Crystal; Space group; System; Method; Remark; Calculated largest spacing between adjacent energy levels near the Fermi level [eV]; Calculated energy of the lowest unoccupied state relative to the highest occupied state [eV]; measured
Zn₃S₂Se; R3; substitutional In on the Zn site (site 2 of 4), 1 in 12; PBEsol; doubtful: the moment doesn't fit the electron count, so bands are partly filled on this k-mesh; 1.143; 0.000; -
Al₂PAs; R3m; neutral As-on-Al antisite (next to 1 As and 3 P), 28-atom cell; HSE06+D3(BJ); -; 1.031; 1.031; -
InAl₃N₄; P4̄3m; -; HSE06@PBE; -; 3.723; 3.723; -
zinc-blende CdSe; F-43m; Te substituting for Se, 1 in 16; LDA; -; 0.394; 0.394; undoped CdSe (zincblende, F-43m): band gap = 1.7 eV (300 K)